When Al1 Mo4 W3 [#47] is calculated with DFT (PBEsol), the elastic Debye temperature is 387.9 K.
We ran r2SCAN meta-GGA on Hg1 Na2 S4 Sn1 [#82] and found that its elastic Debye temperature is 164.7 K.
We ran MACE-MPA-0 (machine-learned potential) on Na5InO4 [C2/m] and found that its elastic Debye temperature is 360.1 K.
When La2 O7 Ti2 [#12] is calculated with r2SCAN meta-GGA, the elastic Debye temperature is 320.6 K.
We ran DFT (PBEsol) on Cu2 Se2 Si1 Sr1 Te2 [#5] and found that its elastic Debye temperature is 204.1 K.
When Ba3 Mg1 Se4 [#221] is calculated with PET-OMAD-S (machine-learned potential), the elastic Debye temperature is 223.7 K.
When HfTaNb2C4 [Cmmm] is calculated with DFT (PBEsol), the elastic Debye temperature is 655.8 K.
When Ag1 Mo4 Pt3 [#35] is calculated with DFT (PBEsol), the elastic Debye temperature is 393.7 K.
When C1 N3 Ta4 [#10] is calculated with DFT (PBEsol), the elastic Debye temperature is 564.1 K.
When Cu1 Ge2 P3 [#44] is calculated with DFT (PBEsol), the elastic Debye temperature is 425.0 K. Experimentally, Cu1 Ge2 P3 (sphalerite, F-43m) has a Debye temperature of 710 K (calorimetric, high-temperature limit, approximate, from heat capacity at 180-550 K, heat flow calorimetry).
When Au2 Mo1 Ni1 [#99] is calculated with DFT (PBEsol), the elastic Debye temperature is 275.9 K.
When InGaScP3 [P63mc] is calculated with DFT (PBEsol), the elastic Debye temperature is 259.7 K.
When Au1 Pt1 Rh1 Zr1 [#47] is calculated with HSE06 hybrid DFT, the elastic Debye temperature is 345.9 K.
We ran r2SCAN meta-GGA on Mg1 Zr3 [#63] and found that its elastic Debye temperature is 258.8 K.
When LaGaOSe2 [Pbcm] is calculated with MACE-MPA-0 (machine-learned potential), the elastic Debye temperature is 272.1 K.
When Al2 V1 Zn1 [#119] is calculated with HSE06 hybrid DFT, the elastic Debye temperature is 550.5 K.
When Mg4BiSbN6 [Cm] is calculated with PET-MAD-S 1.6 (machine-learned potential), the elastic Debye temperature is 475.9 K.
We ran DFT-LDA on Cs1 Li1 Se1 [#129] and found that its elastic Debye temperature is 197.9 K.
When ordered Zn₀.₅Mg₀.₅Se₀.₂₅Te₀.₇₅ [#160] is calculated with HSE06 hybrid DFT, the elastic Debye temperature is 219.5 K.
When Hf2GeTiO8 [Cmmm] is calculated with DFT (PBEsol), the elastic Debye temperature is 572.4 K.
When Ag1 Ba2 Li1 P2 [#187] is calculated with DFT (PBEsol), the elastic Debye temperature is 294.2 K.
We ran DFT (PBEsol) on Li1 O6 Rb5 [#44] and found that its elastic Debye temperature is 188.8 K.
We ran HSE06 hybrid DFT on Hf2RuSi2 [Immm] and found that its elastic Debye temperature is 427.2 K.
When C1 Hf1 Zr1 [#156] is calculated with GAM, the elastic Debye temperature is 334.2 K.
We ran DFT-LDA on In3GaSbAs3 [Amm2] and found that its elastic Debye temperature is 248.2 K.
We ran r2SCAN meta-GGA on MgHgS2 [Cm] and found that its elastic Debye temperature is 238.3 K.
We ran DFT (PBEsol) on Ba1 Hf3 Se8 Sr1 [#8] and found that its elastic Debye temperature is 168.2 K.
We ran DFT (PBEsol) on As1 Cl1 I2 Mg3 [#6] and found that its elastic Debye temperature is 155.2 K.
When Ga1 K2 Se6 Tl1 [#8] is calculated with DFT (PBEsol), the elastic Debye temperature is 155.3 K.
We ran DFT (PBEsol) on ordered Mg₀.₂Cd₀.₂Zn₀.₆Te [#160] and found that its elastic Debye temperature is 196.1 K.
When Co1 Cu2 In2 Ni3 [#69] is calculated with PET-OMat-S (machine-learned potential), the elastic Debye temperature is 360.6 K.
When Al4GaAs5 [Imm2] is calculated with GFN1-xTB (tight binding), the elastic Debye temperature is 309.5 K.